{"compound": "a-InGaZnO4 at a low density of 5.53 g/cm³", "system": "In atom (bonded to 5 O at 2.05 to 2.22 Å) (the lower in coupling of 2 such), defect-free, quenched sample 1", "method": "LAK on r²SCAN geometries", "remark": "such values missed their lab check, which had only other elements; a learned potential made the glass", "nuclear quadrupole interaction constant C_Q(¹¹⁵In) [MHz]": -199}
{"compound": "amorphous In-Ga oxide (In:Ga = 3:1)", "system": "In atom (bonded to 6 O; 2.72 Å from the defect) at interstitial H (charge +1; as a hydroxyl; nearest metals In at 2.5 Å, In at 2.7 Å, In at 2.7 Å, Ga at 2.8 Å and Ga at 2.9 Å)", "method": "DFT-r2SCAN", "remark": "such values missed their lab check, which had only other elements; a learned potential made the glass; includes a lasting rearrangement of the glass", "nuclear quadrupole interaction constant C_Q(¹¹⁵In) [MHz]": 134, "η_Q": 0.61}
{"compound": "amorphous In-Ga-Zn oxide (In:Ga:Zn = 3:1:2)", "system": "In atom (with a share of the trapped electrons; neighbours O at 2.24, 2.26, 2.29, 2.30 and 2.34 Å; nearest metal Ga at 2.61 Å; 2.34 Å from the defect) at interstitial H (charge -1; as a hydroxyl; nearest metals In at 2.3 Å, In at 2.4 Å, In at 2.4 Å, In at 2.8 Å and In at 2.9 Å)", "method": "HSE06 on r²SCAN geometries", "remark": "such values missed their lab check, which had only other elements; a learned potential made the glass; it may ionize in a larger cell; metals trap two of the electrons, and in HSE06 such forms are almost never as stable as charge +1", "nuclear quadrupole interaction constant C_Q(¹¹⁵In) [MHz]": -200, "η_Q": 0.13}
{"compound": "amorphous oxide with a metal composition of In:Ga:Zn = 1:2:1", "system": "In atom (with a share of the trapped electrons; neighbours O at 2.10, 2.16, 2.28 and 2.45 Å; nearest metal Ga at 2.55 Å; 4.36 Å from the defect) at an O vacancy holding one H (charge -1; as H on metal; the missing O was bonded to 1 In, 1 Ga and 1 Zn; nearest metals In at 2.0 Å, Zn at 2.1 Å, Ga at 2.6 Å, Ga at 3.2 Å and Zn at 3.5 Å)", "method": "DFT-r2SCAN", "remark": "such values missed their lab check, which had only other elements; a learned potential made the glass; metals trap two of the electrons, and in HSE06 such forms are almost never as stable as charge +1; includes a lasting rearrangement of the glass", "nuclear quadrupole interaction constant C_Q(¹¹⁵In) [MHz]": -375, "η_Q": 0.53}
{"compound": "amorphous oxide with a metal composition of In:Ga:Zn = 5:1:3", "system": "In atom (bonded to 5 O and 1 H; to 5 O without the defect; 2.06 Å from the defect) at interstitial H (charge -1; as H on metal; nearest metals In at 1.8 Å, In at 2.1 Å, Zn at 2.3 Å, In at 3.2 Å and In at 3.3 Å)", "method": "HSE06 on r²SCAN geometries", "remark": "such values missed their lab check, which had only other elements; a learned potential made the glass; usually not the lowest form at this charge; includes a lasting rearrangement of the glass", "nuclear quadrupole interaction constant C_Q(¹¹⁵In) [MHz]": -142}
{"compound": "In2O3 in the amorphous phase", "system": "In atom (bonded to 6 O; 3.71 Å from the defect) at interstitial H (charge -1; as H on metal; nearest metals In at 1.8 Å, In at 2.0 Å, In at 2.2 Å, In at 3.0 Å and In at 3.4 Å)", "method": "HSE06 on r²SCAN geometries", "remark": "such values missed their lab check, which had only other elements; a learned potential made the glass; usually not the lowest form at this charge; includes a lasting rearrangement of the glass", "nuclear quadrupole interaction constant C_Q(¹¹⁵In) [MHz]": 128}
{"compound": "amorphous oxide with a metal composition of In:Ga:Zn = 4:1:1", "system": "In atom (bonded to 6 O at 2.12 to 2.25 Å), defect-free, quenched sample 4", "method": "DFT-r2SCAN", "remark": "such values missed their lab check, which had only other elements; a learned potential made the glass", "nuclear quadrupole interaction constant C_Q(¹¹⁵In) [MHz]": 108, "η_Q": 0.51}
{"compound": "amorphous oxide with a metal composition of In:Ga:Zn = 2:2:1", "system": "In atom (bonded to 6 O; 3.84 Å from the defect) at interstitial H (charge +1; as a hydroxyl; nearest metals Ga at 2.3 Å, Ga at 2.4 Å, Ga at 2.6 Å, Zn at 2.7 Å and In at 2.7 Å)", "method": "DFT-r2SCAN", "remark": "such values missed their lab check, which had only other elements; a learned potential made the glass", "nuclear quadrupole interaction constant C_Q(¹¹⁵In) [MHz]": 130, "η_Q": 0.75}
{"compound": "amorphous oxide with a metal composition of In:Ga:Zn = 10:1:1", "system": "In atom (bonded to 6 O; 3.73 Å from the defect) at an O vacancy holding one H (charge +1; as H on metal; the missing O was bonded to 4 In; nearest metals In at 2.2 Å, In at 2.2 Å, In at 2.3 Å, In at 2.3 Å and In at 3.4 Å)", "method": "DFT-r2SCAN", "remark": "such values missed their lab check, which had only other elements; a learned potential made the glass", "nuclear quadrupole interaction constant C_Q(¹¹⁵In) [MHz]": -220, "η_Q": 0.83}
{"compound": "amorphous In-Zn oxide (In:Zn = 5:1)", "system": "In atom (bonded to 6 O at 2.07 to 2.50 Å), defect-free, quenched sample 2", "method": "HSE06 on r²SCAN geometries", "remark": "such values missed their lab check, which had only other elements; a learned potential made the glass; the sign means little, as η is near 1", "nuclear quadrupole interaction constant C_Q(¹¹⁵In) [MHz]": 244}
{"compound": "amorphous oxide with a metal composition of In:Ga:Zn = 1:3:6", "system": "In atom (bonded to 5 O; 3.45 Å from the defect) at an O vacancy holding one H (charge +1; as H on metal; the missing O was bonded to 1 In, 1 Ga and 1 Zn; nearest metals Ga at 2.0 Å, Zn at 2.3 Å, In at 2.7 Å, Zn at 3.3 Å and Zn at 3.5 Å)", "method": "LAK on r²SCAN geometries", "remark": "such values missed their lab check, which had only other elements; a learned potential made the glass; includes a lasting rearrangement of the glass", "nuclear quadrupole interaction constant C_Q(¹¹⁵In) [MHz]": 226}
{"compound": "amorphous In-Ga-Zn oxide (In:Ga:Zn = 3:2:1)", "system": "In atom (bonded to 4 O; to 5 O without the defect; 2.33 Å from the defect) at an O vacancy (charge 0; the missing O was bonded to 2 In and 1 Zn; nearest metals In at 1.6 Å, In at 2.3 Å, Ga at 2.8 Å, Zn at 2.9 Å and Ga at 3.4 Å)", "method": "HSE06 on r²SCAN geometries", "remark": "such values missed their lab check, which had only other elements; a learned potential made the glass", "nuclear quadrupole interaction constant C_Q(¹¹⁵In) [MHz]": -233}